Simulation summary

The reaction O-Ge(OEt)3* + Se(SiMe3)2 → O-Ge(OEt)2(Se(SiMe3))* + SiMe3(OEt) (ligand swap with a co-reactant; following O-H* + Ge(OEt)4 → O-Ge(OEt)3* + EtOH; the grafted Ge is bonded to one O of the surface) on α-cristobalite SiO$_2$(101) surface with 4.9 single silanol groups/nm² (1.63 nm² surface cell) was studied in HSE06-D3(BJ)//r2SCAN+rVV10 with a ωB97M-V cluster correction (remark: not checked against measurements), where its adsorption energy before reaction (negative if bound) equals -0.83 eV, its reaction energy (from the separated reactants to the separated products) equals -0.67 eV, its reaction energy (from the separated reactants to the adsorbed products, before desorption) equals -1.13 eV and its desorption energy of the gaseous product equals 0.46 eV. Within r2SCAN+rVV10, the etch step (*Ge)(*GeH)2Ge(OH) + HF(g) → (*Ge)(*GeH)GeF(OH) + *GeH2 (HF breaking the Ge-Ge chain bond) on hydrogen-terminated germanium (110) with one Ge-H bond per top-layer atom (1.36 nm² supercell) (remark: not checked against measurements) is found to have an adsorption energy before reaction (negative if bound) of -0.55 eV and a reaction energy (from the separated reactants to the product) of 0.43 eV. Within r2SCAN+rVV10, the reaction Si-H* + SiH(NMe2)3 → Si-SiH(NMe2)2* + HNMe2 (ligand exchange on a hydrogen-ended surface) on Si(111), with one H on each top Si atom (1.15 nm² cell) (remark: not checked against measurements) is found to have an adsorption energy before reaction (negative if bound) of -0.51 eV, a reaction energy (from the separated reactants to the separated products) of 0.30 eV, a reaction energy (from the separated reactants to the adsorbed products, before desorption) of -0.11 eV and a desorption energy of the gaseous product of 0.41 eV.